{"compound": "Ca3Mn2O7", "space_group": "Cmc21", "system": "(110) surface, ending in O (out of CaO) over Ca (out of CaO) and O, from the bulk band edges", "method": "hybrid DFT (HSE06)", "ionization energy [eV]": 6.85}
{"compound": "LaAsO4", "space_group": "I41/a", "system": "(101) surface, ending in La over O, from the bulk band edges", "method": "DFT (r2SCAN)", "ionization energy [eV]": 5.89}
{"compound": "GeAs2Te4", "space_group": "R-3m", "system": "(0001) surface, ending in Te over As, from the bulk band edges", "method": "hybrid DFT (HSE06)", "ionization energy [eV]": 4.65}
{"compound": "Na3GeTe3", "space_group": "P21/c", "system": "(010) surface, ending in Na over Te and Na, from the bulk band edges", "method": "hybrid DFT (HSE06)", "ionization energy [eV]": 4.75}
{"compound": "C₁₄H₁₈Cu₂N₂O₁₄(011̄) surface", "space_group": "P1̄", "system": "outermost layer H (out of HO), subsurface HO, 2 H, 2 H, O (out of HO) and H, from the bulk band edges", "method": "r2SCAN+rVV10", "ionization energy [eV]": 5.81}
{"compound": "AgGaSeS(010) surface", "space_group": "Cc", "system": "outermost layer S, subsurface Ga, from the bulk band edges", "method": "DFT (r2SCAN)", "ionization energy [eV]": 5.86}
{"compound": "double perovskite Sr₂InIrO₆(011) surface", "system": "outermost layer 2 In, subsurface O, from the bulk band edges", "method": "DFT (r2SCAN)", "ionization energy [eV]": 4.84}
{"compound": "Sr₂CaMoO₆(001) surface", "space_group": "Pmmn", "system": "outermost layer half a layer of O, subsurface 2 Sr, from the bulk band edges", "method": "DFT (r2SCAN)", "ionization energy [eV]": 6.01}